Simulation summary

According to r²SCAN+rVV10, a free-standing (010) film of 6 cation layers cut from monoclinic (P21/c) Hf0.5Zr0.5O2 (Hf and Zr in alternate planes, with 1 HCl taken up on each face per 27 Å² cell) (remark: not checked against measurements; sensitive to the arrangement of H) has a spacing between cation layers 1 and 2 (counted from the face with the higher vacuum level) of 2.604 Å, a spacing between cation layers 2 and 3 (counted from the face with the higher vacuum level) of 2.613 Å, a spacing between cation layers 3 and 4 (counted from the face with the higher vacuum level) of 2.599 Å, a spacing between cation layers 4 and 5 (counted from the face with the higher vacuum level) of 2.611 Å and a spacing between cation layers 5 and 6 (counted from the face with the higher vacuum level) of 2.606 Å.
According to r2SCAN, Ga migration by the interstitial mechanism in bixbyite In2O3 [Ia-3] (path: the lowest for long-range travel, charge +3) (remark: a rival form or path lies close; not checked against measurements) has a migration barrier at a hydrostatic volume change of -1.5% of 0.979 eV, a migration barrier at a hydrostatic volume change of +1.5% of 1.094 eV, a migration barrier at -1% strain under uniaxial stress along [110] in the most favourable orientation of 0.970 eV and a migration barrier at +1% strain under uniaxial stress along [110] in the most favourable orientation of 1.019 eV.
At the transition-state theory on RPBE//r²SCAN+rVV10 level, the etch step (*N)SiF3 + HF(g) + HF(g) → *NH + HF(g) + SiF4(g) (HF breaking the last Si-N back bond, with a second HF as the proton's relay; once the site has reacted with 2 HF) on (0001)-oriented β-Si3N4 covered by OH and NH species at respective areal densities of 6.0 and 6.0 per nm² (simulation cell of 1.50 nm²) (remark: r2SCAN+rVV10 missed its lab check on barriers; the surface is metastable, as it has a lower form) shows a log10 of the rate constant of crossing the barrier in s⁻¹ (from the adsorbed state, 25 °C) of -14.7, a log10 of the rate constant of crossing the barrier in s⁻¹ (from the adsorbed state, 250 °C) of -3.4 and a log10 of the rate constant of crossing the barrier in s⁻¹ (from the adsorbed state, 600 °C) of 2.7.
According to rev-vdW-DF2, W in place of one Si atom in the top plane of the Si-terminated MnP-type RhSi(011) surface (axes b < a < c) (remark: magnetic, but relaxed without spin) has a height of W above the clean surface's top atoms of 0.43 Å, a displacement of W from the lattice site of 0.45 Å, a distance from W to the nearest Rh of 2.47 Å, a distance from W to the nearest Si of 2.69 Å, a Bader charge of W of 0.69 e and a largest displacement of a host atom of 0.13 Å.
According to RPBE//rev-vdW-DF2, SiH3N(CH3)2* → SiH2N(CH3)2* + H* on the Si-terminated NbSi2(10-12) surface (remark: not checked against measurements) has a reaction energy (each species adsorbed separately) of -0.49 eV.
According to rev-vdW-DF2, the reaction Ru(chd)(CO)2* → Ru(chd)(CO)* + CO* on Ru/Si-terminated CsCl-type RuSi(110) (chd: 1,3-cyclohexadiene) (remark: this method missed its lab check) has an activation barrier from the adsorbed reactant of 0.14 eV.
At the ωB97M-V//ωB97X-D3(BJ) level, the F⁻ + NiO dissociation channel of isolated NiOF⁻ (remark: not checked against measurements; the double hybrid and the other functionals disagree) shows a dissociation energy at 0 K of 4.34 eV.
According to B2GP-PLYP-D3(BJ)//ωB97X-D3(BJ), gaseous PtS2 (name: platinum disulfide) (remark: not checked against measurements; a ground state's spin is unsure) has an adiabatic ionization energy (the cation is rearranged) of 9.52 eV.